DFT results

According to HSE, the Cd-Cd pair (Cd_In–Cd_In) in InP (charge -1, spin 1/2, about C2v symmetry, nucleus: P with 4 In at 2.56 to 2.57 Å, 8.34 Å from the atom with the most spin, mean of 2 alike) (remark: probably depends on the cell's size; the isotropic part lacks core polarization) has a ³¹P principal hyperfine coupling constant (smallest in magnitude) of -2.61 MHz, a middle principal phosphorus-31 HFC value by magnitude of -2.89 MHz and a strongest principal phosphorus-31 hyperfine coupling of 28.3 MHz.
At the HSE level, Pd on Ga's site in zinc-blende GaP in F-43m (charge 0, spin 3/2, about Td symmetry, nucleus: P with 4 Ga at 2.36 to 2.37 Å, 5.94 Å from the atom with the most spin, mean of 12 alike) (remark: the ground state is unsure; the isotropic part lacks core polarization) shows a ³¹P principal hyperfine coupling constant (smallest in magnitude) of 10.3 MHz, a middle principal phosphorus-31 HFC value by magnitude of 10.5 MHz and a strongest principal phosphorus-31 hyperfine coupling of 22.2 MHz.